Computed values

germanium (Ge), Li_i-Al_Ge pair; HSE06; binding energy (positive if they attract) (Fermi level at the valence band's top) 0.34 eV; binding energy (positive if they attract) (Fermi level at mid-gap) 0.34 eV; binding energy (positive if they attract) (Fermi level at the conduction band's bottom) 0.34 eV; binding energy (positive if they attract) (between neutral defects) 1.09 eV
rhombohedral Sr2Zr7O16 (01-12) surface (space group #148), O-terminated, with O, O, Zr and Sr beneath; r2SCAN; filled surface states above valence top 0.78 eV; empty surface states below conduction bottom 0.27 eV; tensile surface stress averaged over directions 1.1 N/m
gallium arsenide (GaAs), Al–vacancy pair moving on the Ga sublattice, triply negative; r2SCAN; migration barrier (in all three dimensions) 2.03 eV; top of the highest hop in which the guest moves 1.92 eV
TlOsO3 (space group R-3); r2SCAN+rVV10; energy above hull 50 meV/atom; cohesive energy 4.94 eV/atom; density 9.04 g/cm³; formation energy with spin-orbit coupling -1.020 eV/atom
rhombohedral K4BeP2 (space group #166), point defect Eu_K, Wyckoff position 6c at (0, 0, 0.21), growth conditions giving the defect its lowest formation energy; r2SCAN+rVV10 with HSE06 band edges (remark: further charges may be stable); formation energy with Fermi level at valence band top (charge +2) -0.67 eV; formation energy with Fermi level at valence band top (charge +1) -0.57 eV
orthorhombic LaRhSn2 (space group #63), dilute-limit Cu incorporation; r2SCAN (remark: it replaces Rh); heat of solution at saturation -0.07 eV; change of volume -2.0 Å³ per solute atom
monoclinic Sr2Zr3O8 (space group #12), point defect v_Zr, 4h site at (0, 0.26, 0.5); r2SCAN with HSE06 band edges (remark: further charges may be stable); transition level above valence band (+3/+2) 0.91 eV; transition level below conduction band (+3/+2) 4.60 eV; transition level above valence band (+2/+1) 1.23 eV; transition level below conduction band (+2/+1) 4.27 eV; transition level above valence band (+1/-1) 1.52 eV; transition level below conduction band (+1/-1) 3.98 eV
rutile germanium dioxide (space group #136), v_Ge-Sb_Ge pair; HSE06 (remark: the host may rearrange around Sb_Ge–v_Ge(0); the host may rearrange around v_Ge(-1); v_Ge can rearrange into a lower defect); binding energy (positive if they attract) (Sb_Ge(+1) + v_Ge(-1) → Sb_Ge–v_Ge(0)) 1.08 eV
Ba0.1Ca0.9MoO4 (space group I41/a), random alloy; HSE06; computed band gap with spin-orbit coupling 4.93 eV; computed gap bowing 0.25 eV
HgCd2SeS2 (space group Cmc21), Tb on Hg's site; HSE06 (remark: 4f levels left out); transition level above valence band (+1/0) 1.38 eV; transition level below conduction band (+1/0) 0.01 eV
rhombohedral TaSeS (space group #160); r2SCAN+rVV10; magnetisation 0.13 T; spin polarisation at Fermi level -48 %
perovskite cesium calcium fluoride, point defect Ba_Cs, at the chemical potential limit most favorable to the defect; r2SCAN with HSE06 band edges (remark: further charges may be stable); formation energy with Fermi level at valence band top (charge +1) -6.84 eV; formation energy with Fermi level at valence band top (charge 0) 1.35 eV; formation energy with Fermi level at valence band top (charge -1) 11.28 eV